reaction H$_2$O + SiH(OH)(PH$_2$)(SiH$_3$) → Si(OH)$_2$(PH$_2$)(SiH$_3$) + H$_2$ in aqueous solution, 1 M undissociated species in pure water, implicit solvent only by ωB97M-V/C-PCM//B3LYP-D4 (remark: checked against only a few measurements) -> change in Gibbs energy on reaction at 25 °C -86.7 kJ/mol
reaction HF + Si(GeH$_3$)$_2$(SiH$_3$)(SiH$_2$OH) → SiH$_2$F(OH) + SiH(GeH$_3$)$_2$(SiH$_3$) in aqueous solution, 1 M undissociated species in pure water, implicit solvent only by PBE0-D3(BJ)/SMD//B3LYP-D4 (remark: checked against only a few measurements; the continuum hydrates HF too weakly) -> change in Gibbs energy on reaction at 25 °C -113.4 kJ/mol
reaction SiF$_4$ + NH$_3$ → HF + SiF$_3$(NH$_2$) in aqueous solution, 1 M undissociated species in pure water, implicit solvent only by PBE0-D3(BJ)/SMD//B3LYP-D4 (remark: checked against only a few measurements; the continuum hydrates HF too weakly) -> change in Gibbs energy on reaction at 25 °C 40.0 kJ/mol
aqueous reaction CH3COOH + Al(OH)2(NHAl(OH)2(H2O))(H2O) → Al(OH)2(OC(O)(CH3))(H2O) + Al(OH)2(NH2)(H2O), 1 M undissociated species in pure water, implicit solvent only by LC-ωPBE-D3(BJ)/SMD//B3LYP-D4 (remark: checked against only a few measurements) -> change in Gibbs energy on reaction at 25 °C -40.6 kJ/mol
the aqueous reaction CH3C(O)OOH + SiH(OH)(SiH3)2 → CH3COOH + Si(OH)2(SiH3)2, undissociated molecules at 1 mol/L in pure water, no explicit solvent by DLPNO-CCSD(T)/CBS//B3LYP-D4 plus ωB97M-V/SMD solvation (remark: checked against only a few measurements) -> change in Gibbs energy on reaction at 25 °C -442.3 kJ/mol
reaction H$_2$O + Si(OH)$_2$(CH$_2$Cl)(OSiH$_3$) → SiH$_3$(OH) + Si(OH)$_3$(CH$_2$Cl) in aqueous solution, 1 M undissociated species in pure water, implicit solvent only by PBE0-D3(BJ)/SMD//B3LYP-D4 (remark: checked against only a few measurements) -> change in Gibbs energy on reaction at 25 °C 7.9 kJ/mol
the aqueous reaction H2O2 + SiH(GeH3)2(SiH3) → H2O + SiH(GeH3)2(OSiH3), undissociated molecules at 1 mol/L in pure water, no explicit solvent by r²SCAN-D4/SMD//B3LYP-D4 (remark: checked against only a few measurements) -> change in Gibbs energy on reaction at 25 °C -468.0 kJ/mol
the aqueous reaction H2O2 + GeH3(GeH3) → H2O + GeH3(OGeH3), undissociated molecules at 1 mol/L in pure water, no explicit solvent by DLPNO-CCSD(T)/CBS//B3LYP-D4 plus ωB97M-V/SMD solvation (remark: checked against only a few measurements) -> change in Gibbs energy on reaction at 25 °C -353.3 kJ/mol
the aqueous reaction H2O + Si(OH)(GeH3)(SiH3)2 → Si(OH)2(GeH3)(SiH3) + SiH4, undissociated molecules at 1 mol/L in pure water, no explicit solvent by ωB97M-V/SMD//B3LYP-D4 (remark: checked against only a few measurements) -> change in Gibbs energy on reaction at 25 °C -101.6 kJ/mol, electronic reaction energy -84.8 kJ/mol
the aqueous reaction HF + [BF(OH)3]⁻ → H2O + [BF2(OH)2]⁻, undissociated molecules at 1 mol/L in pure water, no explicit solvent by PBE0-D3(BJ)/SMD//B3LYP-D4 (remark: ωB97M-V favors borates' fluorination far too much, to judge by measurements; the continuum hydrates HF too weakly) -> change in Gibbs energy on reaction at 25 °C -53.8 kJ/mol
reaction HF + Zr(OH)$_3$(OZrF$_3$) → ZrF$_4$ + Zr(OH)$_4$ in aqueous solution, 1 M undissociated species in pure water, implicit solvent only by PBE0-D3(BJ)/SMD//B3LYP-D4 (remark: checked against only a few measurements; the continuum hydrates HF too weakly) -> change in Gibbs energy on reaction at 25 °C -28.5 kJ/mol
reaction H$_2$O + Sn(OH)$_2$(CH$_3$)(OSn(OH)$_2$(CH$_3$)) → 2 Sn(OH)$_3$(CH$_3$) in aqueous solution, 1 M undissociated species in pure water, implicit solvent only by PBE0-D3(BJ)/SMD//B3LYP-D4 (remark: checked against only a few measurements) -> change in Gibbs energy on reaction at 25 °C -11.6 kJ/mol
the aqueous reaction HF + Si(NH2)(NHSiH3)3 → SiF(NHSiH3)3 + NH3, undissociated molecules at 1 mol/L in pure water, no explicit solvent by LC-ωPBE-D3(BJ)/SMD//B3LYP-D4 (remark: checked against only a few measurements; the continuum hydrates HF too weakly) -> change in Gibbs energy on reaction at 25 °C -86.3 kJ/mol
solution-phase reaction H$_2$O$_2$ + In(OH)$_2$(NHIn(OH)$_2$(H$_2$O))(H$_2$O) → In(OH)$_2$(OOH)(H$_2$O) + In(OH)$_2$(NH$_2$)(H$_2$O) (H2O solvent), 1 M undissociated species in pure water, implicit solvent only by ωB97M-V/SMD//B3LYP-D4 (remark: checked against only a few measurements) -> change in Gibbs energy on reaction at 25 °C 7.1 kJ/mol, electronic reaction energy 25.8 kJ/mol
reaction HCl + Zr(OH)$_3$(NH$_2$) → NH$_3$ + ZrCl(OH)$_3$ in aqueous solution, 1 M undissociated species in pure water, implicit solvent only by ωB97M-V/C-PCM//B3LYP-D4 (remark: checked against only a few measurements) -> change in Gibbs energy on reaction at 25 °C -119.5 kJ/mol
the aqueous reaction HF + Zr(OH)3(NHZrF3) → ZrF4 + Zr(OH)3(NH2), undissociated molecules at 1 mol/L in pure water, no explicit solvent by DLPNO-CCSD(T)/CBS//B3LYP-D4 plus ωB97M-V/SMD solvation (remark: checked against only a few measurements; the continuum hydrates HF too weakly) -> change in Gibbs energy on reaction at 25 °C -118.6 kJ/mol